Calculated properties

Task: estimate the GW (G0W0@r²SCAN) result for ordered In0.5Al0.5N (P3m1, #156) (+0.5% biaxial strain in the (11-20) plane).
Answer: calculated band gap 2.1 eV
Experiment gives In0.5Al0.5N (alloy, wurtzite, P63mc) an optical gap of 2.56 eV (film, sputtered on sapphire, degenerate n-type 10^20-10^21 cm-3, Burstein-Moss shifted).

Task: estimate the DFT-PBEsol result for NaDyS2 (R-3m, #166) (+1% biaxial strain in the (11-20) plane).
Answer: calculated band gap 0.0 eV